The (10-10) surface of Ba7Sr4Ca in P-3m1 (11.7 Å film) was studied in r²SCAN+D3(BJ)-ATM (remark: doubtful: it includes the strain energy of another functional's geometry), where its specific surface energy equals 0.45 J m-2. The (100) surface plane of Al1 Fe2 Zn1 in No. 119 (film thickness 5.4 Å) was studied in DFT (r2SCAN), where its specific surface energy equals 1.98 J m-2. The (111) surface plane of cubic rubidium hexaiodopalladate(IV) (film thickness 12.8 Å) was studied in DFT (r2SCAN), where its specific surface energy equals 0.08 J m-2. Within DFT (LDA), the (010) surface plane of S6 Y5 in No. 12 (film thickness 11.5 Å) (remark: doubtful: it includes the strain energy of another functional's geometry) is found to have a specific surface energy of 1.73 J m-2. Within DFT-PBEsol, the (100) surface plane of Al1 La1 Zn3 in No. 107 (film thickness 6.5 Å) is found to have a specific surface energy of 1.29 J m-2. Within DFT-PBEsol, the (11-20) surface plane of Cs2 S3 Te1 Y2 in No. 156 (film thickness 4.1 Å) is found to have a specific surface energy of 0.36 J m-2. Within DFT (r2SCAN), the (101) surface plane of C1 Hf2 In2 Ti4 in No. 139 (film thickness 19.6 Å) (remark: doubtful: the cells may differ in a second way, such as a distortion that only some of them made, so their differences needn't come from the stated change) is found to have a specific surface energy of 1.72 J m-2. The (10-10) surface plane of La1 Pd1 Pt2 Si2 in No. 164 (film thickness 10.9 Å) was studied in SG4 (remark: doubtful: it includes the strain energy of another functional's geometry), where its specific surface energy equals 1.92 J m-2. The (0001) surface plane of Cu2 Ni1 in No. 164 (film thickness 18.4 Å) was studied in PET-OMat-S (machine-learned potential), where its specific surface energy equals 1.55 J m-2. The (010) surface plane of Be1 Cd1 Se2 in No. 33 (film thickness 11.9 Å) was studied in DFT (r2SCAN), where its specific surface energy equals 0.37 J m-2. The (10-10) surface plane of Al1 Lu1 Pd1 in No. 189 (film thickness 18.6 Å) was studied in hybrid DFT (HSE06) (remark: doubtful: it includes the strain energy of another functional's geometry), where its specific surface energy equals 1.61 J m-2. The (100) surface of PdAu2Sn6 in C2/m (10.1 Å film) was studied in DFT (r2SCAN), where its specific surface energy equals 0.68 J m-2. Within hybrid DFT (HSE06), the (100) surface plane of Co3 Pt4 W2 in No. 12 (film thickness 12.1 Å) (remark: doubtful: it includes the strain energy of another functional's geometry) is found to have a specific surface energy of 2.83 J m-2. Within MACE-MPA-0 (machine-learned potential), the (110) surface plane of Al1 Cu1 Mg2 in No. 99 (film thickness 8.5 Å) is found to have a specific surface energy of 0.76 J m-2. The (11-20) surface of MnRhAs in P63mc (8.1 Å film) was studied in MS1 (remark: doubtful: it includes the strain energy of another functional's geometry), where its specific surface energy equals 1.26 J m-2. The (11-20) surface of AlB2-type BaGa2 in P6/mmm (13.1 Å film) was studied in DFT (r2SCAN), where its specific surface energy equals 0.88 J m-2.